Q: What does r2SCAN ΔSCF on HSE06 geometries give for an Al atom (bonded to 5 O at 1.79 to 1.86 Å; 2.4 Å from the defect's centre; 0.8 Å into the amorphous Al2O3 from the interface) at an O vacancy (charge +2; at the interface) in a stack of orthorhombic Hf0.5Zr0.5O2(100) on amorphous Al2O3 (remark: atoms' shifts narrowly missed their lab check; one small model of the interface; the alloy is an ordered stand-in; the frozen core made Al's shifts 12% off in test molecules)?
A: The Al 2p XPS peak shift toward higher binding energy from the average position inside the amorphous Al₂O₃ before the defect is introduced is 0.03 eV.

Task: estimate the HSE06 hybrid DFT result for Tc_{Ge} in rutile GeO₂ (space group P4₂/mnm, no. 136) (charge +2, spin 1/2, about D2h symmetry).
Answer: summed spin population Σρ(Ge) 0.05 electrons, summed spin population Σρ(O) 0.10 electrons and summed spin population Σρ(Tc) 0.85 electrons

Q: What does ωB97M-V/SMD//B3LYP-D4 give for TS1 for aqueous H₂O₂ oxidation of the In-P bond in the InP cluster In(OH)₂(H₂O)-PH₂ (no further explicit waters, etchant at 1 mol/L, multistep oxidation; at this point: 2 H transfers)?
A: The WBI of the In–P bond to the leaving group is 0.70, the q_IAO(central In) is 1.49 e and the q_IAO(leaving P) is 0.08 e.

Task: estimate the DFT (PBEsol) result for diffusion of the interstitial B along the Σ7 (321)[-111] symmetric tilt grain boundary in CsCl-type NiAl (remark: not checked against measurements).
Answer: defect segregation energy with respect to bulk NiAl (negative = bound) -2.72 eV